Calculated properties

According to linear response in r2SCAN, GaY5S4 in I4/m, #87 has an electron-phonon coupling λ of 0.29.
According to r2SCAN+rVV10, MnP-type PdGe in Pnma has a density of 9.33 g/cm³, an energy above competing phases of -31 meV/atom, a cohesive energy of 4.69 eV/atom and a states at Fermi level of 0.25 per eV per atom.
According to HSE06 hybrid DFT, Ti3HfBa4O12 in I4mm, #107 has a formation energy of -3.3 eV/atom.
According to phonons alone in r2SCAN, at 300 K, AlB2-type ScB2 (spin-orbit: if heavy) has a phonon-limited resistivity at 300 K in r2SCAN, with any correction for spin-orbit coupling of 8.65 μΩ cm and a mean free path of electrons at 300 K in r2SCAN, with any correction for spin-orbit coupling of 13.5 nm.